Simulation summary

formula  space group  case  method  remark  result
Nd3S2Br5  Pnma, #62  H at an interstitial site  r²SCAN+rVV10, against HSE06's band edges  4f levels left out  trap depth of the deepest defect level, relative to the nearest band edge 1.47 eV; donor ionization energy ΔED from the conduction band edge 1.47 eV; acceptor charge transition level referenced to the VBM 2.43 eV; formation energy of H_i⁺ at the VBM -0.45 eV
Mg2CdZn2Te5  I-4m2  Li on Mg's site  r²SCAN+rVV10, against HSE06's band edges  -  trap depth of the deepest defect level, relative to the nearest band edge 0.20 eV; acceptor charge transition level referenced to the VBM 0.20 eV
In4Sn3O12  P-1  interstitial As  r²SCAN, against HSE06's band edges  -  trap depth of the deepest defect level, relative to the nearest band edge 0.26 eV
4H-SiC  -  B atom occupying a C lattice site  r²SCAN, against HSE06's band edges  -  trap depth of the deepest defect level, relative to the nearest band edge 0.86 eV; dopant acceptor ionisation energy from the valence-band edge 0.86 eV
ordered In0.25Al0.75As  P-43m, #215  Cu atom occupying an Al lattice site  r²SCAN, against HSE06's band edges  -  trap depth of the deepest defect level, relative to the nearest band edge 1.00 eV; defect-related photoluminescence (PL) peak energy 0.85 eV; classical barrier for nonradiative carrier capture 1.20 eV
La3BiO6  R-3  interstitial O  r²SCAN, against HSE06's band edges  -  trap depth of the deepest defect level, relative to the nearest band edge 1.02 eV
ZnIn2GeN4  I-42m, #121  Mg atom occupying an In lattice site  a hydrogen-like model (on r²SCAN's band mass)  a hydrogen-like estimate  trap depth of the deepest defect level, relative to the nearest band edge 0.07 eV; dopant acceptor ionisation energy from the valence-band edge 0.07 eV
Ga7Te10  R32, #155  Cu atom occupying a Ga lattice site  r²SCAN+rVV10, against HSE06's band edges  -  trap depth of the deepest defect level, relative to the nearest band edge 0.66 eV
MgZn2Te3  Cc  interstitial H  r²SCAN+rVV10, against HSE06's band edges  -  trap depth of the deepest defect level, relative to the nearest band edge 1.04 eV; donor ionization energy ΔED from the conduction band edge 1.54 eV; acceptor charge transition level referenced to the VBM 1.04 eV; formation energy of H_i⁺ at the VBM 1.00 eV
Cu4Sn7S16  R3m, #160  Al at an interstitial site  r²SCAN, against HSE06's band edges  -  trap depth of the deepest defect level, relative to the nearest band edge 0.21 eV
ordered Sn0.75Ge0.25O2  Immm, #71  Ni at an interstitial site  r²SCAN, against HSE06's band edges  -  trap depth of the deepest defect level, relative to the nearest band edge 0.90 eV
Mg6NiO8  Fm-3m  Li on Mg's site  r²SCAN, against HSE06's band edges  -  trap depth of the deepest defect level, relative to the nearest band edge 1.26 eV; acceptor charge transition level referenced to the VBM 1.26 eV; classical barrier for nonradiative carrier capture 0.64 eV; acceptor PL peak energy 1.29 eV
BeP2  C2/c, #15  Si atom occupying a P lattice site  r²SCAN, against HSE06's band edges  -  trap depth of the deepest defect level, relative to the nearest band edge 0.70 eV
MgSc2Se4 spinel  -  H at an interstitial site  r²SCAN+rVV10, against HSE06's band edges  -  trap depth of the deepest defect level, relative to the nearest band edge 0.54 eV; donor ionization energy ΔED from the conduction band edge 0.54 eV; acceptor charge transition level referenced to the VBM 1.47 eV; formation energy of H_i⁺ at the VBM 0.63 eV
Ag2CdSiSe3S  Cm  interstitial H  r²SCAN+rVV10, against HSE06's band edges  -  trap depth of the deepest defect level, relative to the nearest band edge 0.48 eV; donor ionization energy ΔED from the conduction band edge 0.48 eV; acceptor charge transition level referenced to the VBM 1.04 eV; formation energy of H_i⁺ at the VBM 0.74 eV
Ag2S3  Fdd2, #43  P atom occupying a S lattice site  r²SCAN+rVV10, against HSE06's band edges  -  trap depth of the deepest defect level, relative to the nearest band edge 0.43 eV; donor ionization energy ΔED from the conduction band edge 1.55 eV; acceptor charge transition level referenced to the VBM 0.43 eV; classical barrier for nonradiative carrier capture 1.68 eV; acceptor PL peak energy 1.10 eV
Ag2HgGeSe3S  Cm, #8  Pd atom occupying an Ag lattice site  r²SCAN+rVV10, against HSE06's band edges  -  trap depth of the deepest defect level, relative to the nearest band edge 0.28 eV; donor ionization energy ΔED from the conduction band edge 0.55 eV; classical barrier for nonradiative carrier capture 0.25 eV; acceptor PL peak energy 0.40 eV
AgC6F5  Cmcm, #63  B atom occupying a C lattice site  r²SCAN+rVV10, against HSE06's band edges  -  trap depth of the deepest defect level, relative to the nearest band edge 1.85 eV; dopant acceptor ionisation energy from the valence-band edge 1.85 eV
Ag2ZnSiO4  Pc, #7  Cu at an interstitial site  r²SCAN, against HSE06's band edges  -  trap depth of the deepest defect level, relative to the nearest band edge 0.64 eV
CuIn3As2Se2  P-4m2, #115  Cl at an interstitial site  a hydrogen-like model (on r²SCAN+rVV10's band mass)  a hydrogen-like estimate  trap depth of the deepest defect level, relative to the nearest band edge 0.14 eV
monoclinic As2Se3  P2_1/c, #14  Ge atom occupying an As lattice site  r²SCAN+rVV10, against HSE06's band edges  -  trap depth of the deepest defect level, relative to the nearest band edge 0.73 eV; donor ionization energy ΔED from the conduction band edge 1.30 eV; acceptor charge transition level referenced to the VBM 0.73 eV; classical barrier for nonradiative carrier capture 0.31 eV; acceptor PL peak energy 0.78 eV
barium tetragermanate-type BaSi4O9  P321, #150  Be at an interstitial site  r²SCAN, against HSE06's band edges  -  trap depth of the deepest defect level, relative to the nearest band edge 1.50 eV
TiSnSe3  Pnma, #62  Ga atom occupying a Ti lattice site  a hydrogen-like model (on r²SCAN's band mass)  a hydrogen-like estimate  trap depth of the deepest defect level, relative to the nearest band edge 0.00 eV; EA − EV for Ga 0.00 eV
C6N4S2Cl2  P2_1/c, #14  P atom occupying a S lattice site  r²SCAN+rVV10, against HSE06's band edges  -  trap depth of the deepest defect level, relative to the nearest band edge 0.20 eV; dopant acceptor ionisation energy from the valence-band edge 1.45 eV
Sr4Ti3O10  I4/mmm, #139  Co at an interstitial site  r²SCAN, against HSE06's band edges  -  trap depth of the deepest defect level, relative to the nearest band edge 1.65 eV
K6HgS4  P63mc  P on S's site  r²SCAN+rVV10, against HSE06's band edges  -  trap depth of the deepest defect level, relative to the nearest band edge 1.04 eV; donor ionization energy ΔED from the conduction band edge 1.71 eV; dopant acceptor ionisation energy from the valence-band edge 1.62 eV
Sr2PtTiO6  I4/m  interstitial Co  r²SCAN, against HSE06's band edges  -  trap depth of the deepest defect level, relative to the nearest band edge 0.84 eV
Ba5Si2N6  P2_12_12_1, #19  K atom occupying a Ba lattice site  r²SCAN, against HSE06's band edges  -  trap depth of the deepest defect level, relative to the nearest band edge 0.53 eV; dopant acceptor ionisation energy from the valence-band edge 0.53 eV
antifluorite Mg2C  -  Ni at an interstitial site  r²SCAN, against HSE06's band edges  -  trap depth of the deepest defect level, relative to the nearest band edge 0.64 eV
ScInSe2  R-3m, #166  As atom occupying a Se lattice site  a hydrogen-like model (on r²SCAN+rVV10's band mass)  a hydrogen-like estimate  trap depth of the deepest defect level, relative to the nearest band edge 0.00 eV; EA − EV for As 0.00 eV
BaGeN2  Pbca, #61  Ga atom occupying a Ge lattice site  r²SCAN, against HSE06's band edges  -  trap depth of the deepest defect level, relative to the nearest band edge 0.46 eV; acceptor charge transition level referenced to the VBM 0.46 eV; classical barrier for nonradiative carrier capture 4.42 eV; acceptor PL peak energy 2.87 eV
MoO2(NO3)2  P2_1/c, #14  C atom occupying a N lattice site  r²SCAN+rVV10, against HSE06's band edges  -  trap depth of the deepest defect level, relative to the nearest band edge 2.11 eV; donor ionization energy ΔED from the conduction band edge 4.28 eV; dopant acceptor ionisation energy from the valence-band edge 2.11 eV